Computed values

Calculations on AuSbO4 in Cmmm, no. 65 with r²SCAN+rVV10 yield a formation energy of -0.88 eV/atom. Calculations on Ag2BiSnTe4 in P2/m with r²SCAN+rVV10 yield a formation energy of -0.19 eV/atom. With r²SCAN+U+rVV10, we obtain for Ba2FeCl6 in P21/c a formation energy of -2.38 eV/atom. Calculations on La3Pt5Si in Imma, no. 74 with DFT (r2SCAN) yield a formation energy of -1.20 eV/atom. Calculations on YMn2B6 in Immm with DFT (r2SCAN) yield a formation energy of -0.57 eV/atom. Calculations on Ba2DyWO6 in C2/m, no. 12 with r²SCAN+U yield a formation energy of -3.17 eV/atom. Calculations on Fe2Zn5 in P4/mbm with DFT (r2SCAN) yield a formation energy of 0.02 eV/atom. Calculations on NaBa4U3O12 in Im-3m, no. 229 with r²SCAN+U yield a formation energy of -3.35 eV/atom.